First-principles data

We ran a mean-field microkinetic model on RPBE//rev-vdW-DF2 (worse than guessing on published processes) on thermal ALD of RuAl on Al-terminated RuAl(100) from Ru(acac)2(CO)2, then AlCl3, then H2 (doses: 10 Pa for 2 s then 100 Pa for 10 s then 100 Pa for 10 s, with 5 s purges, acac: acetylacetonate) (remark: this model missed its lab check; the model has no sink for the precursor's carbon, so any that stays limits growth; saturation is unsure, as dense layers rebuild the surface; no growth of RuAl, with solid C favoured; that may be false, as this functional puts deposition too far uphill) and found that its net Al loading per cycle at T = 100 °C is 0.00 atoms/nm² and its net Ru loading per cycle at T = 100 °C is 0.00 atoms/nm².
We ran a mean-field microkinetic model on r2SCAN+rVV10//rev-vdW-DF2 (worse than guessing on published processes) on thermal ALD of Al3Ti on Al-terminated Al3Ti(110) from TiBr4, then AlH3(N(CH3)3) (doses: 10 Pa for 2 s then 100 Pa for 10 s, with 5 s purges) (remark: this model missed its lab check; some by-products' volatility is assumed; saturation is unsure, as dense layers rebuild the surface; the cycles deposit an excess of the co-reactant's metal, off the film's composition; the co-reactant alone keeps depositing its own metal; the outcome rests on a by-product's vapour pressure, which is very unsure) and found that its net Al loading per cycle at T = 200 °C is 3.2e+06 atoms/nm² and its net Ti loading per cycle at T = 200 °C is 0.93 atoms/nm².
When thermal ALD of TiAl on Al-terminated γ-TiAl(110) from Ti(CH3CH(CH3)O)4, then Al(C2H5)3 (doses: 10 Pa for 2 s then 100 Pa for 10 s, with 5 s purges) is calculated with a mean-field microkinetic model on rev-vdW-DF2 (worse than guessing on published processes) (remark: this model missed its lab check; the model has no sink for the precursor's carbon, so any that stays limits growth; saturation is unsure, as dense layers rebuild the surface; no growth of TiAl, with solid TiC favoured; that may be false, as this functional puts deposition too far uphill; not yet steady), the net Al loading per cycle at T = 200 °C is 0.077 atoms/nm² and the net Ti loading per cycle at T = 200 °C is 0.017 atoms/nm².
We ran a mean-field microkinetic model on r2SCAN+rVV10//rev-vdW-DF2 (worse than guessing on published processes) on thermal AB-cycle ALD of Al3Ta (A = TaF5, B = AlH(CH3)2) on Al-terminated Al3Ta(110) (doses: 10 Pa for 2 s then 100 Pa for 10 s, with 5 s purges) (remark: this model missed its lab check; the cycles deposit an excess of the co-reactant's metal, off the film's composition; the co-reactant alone keeps depositing its own metal; the outcome rests on a by-product's vapour pressure, which is very unsure) and found that its net Al loading per cycle at T = 300 °C is 110 atoms/nm² and its net Ta loading per cycle at T = 300 °C is 5.8 atoms/nm².
When three-step thermal ALD of CoAl with CoH(PF3)4, Al(CH3)3 and H2 pulses, in that order, on CoAl(110) with mixed Al–Co termination (doses: 10 Pa for 2 s then 100 Pa for 10 s then 100 Pa for 10 s, with 5 s purges) is calculated with a mean-field microkinetic model on r2SCAN+rVV10//rev-vdW-DF2 (worse than guessing on published processes) (remark: this model missed its lab check; growth from the precursor alone may be false; the slab's lower magnetic state isn't used; no growth of CoAl, with solid AlF3 favoured; that may be false, as this functional puts deposition too far uphill; not yet steady), the net Al loading per cycle at T = 200 °C is 0.0089 atoms/nm² and the net Co loading per cycle at T = 200 °C is 0.00 atoms/nm².